First-principles data

transition-state theory on RPBE//r2SCAN+rVV10 gives the etch step (*Ge)2(*GeCl)SiCl → the surface without it + SiCl2(g) (SiCl2 leaving, with its neighbour's Cl; Ge in place of three of the site's Si neighbours) on Si(100)-(2×1), with one Cl on each dimer atom (1.18 nm² cell) (remark: r2SCAN+rVV10 missed its lab check on barriers; for the first to leave a perfect terrace; the products lie above the transition state) a log10 of the rate constant for crossing the barrier (in s⁻¹) at 25 °C of -42.8, a log10 of the rate constant for crossing the barrier (in s⁻¹) at 250 °C of -18.1 and a log10 of the rate constant for crossing the barrier (in s⁻¹) at 600 °C of -5.0.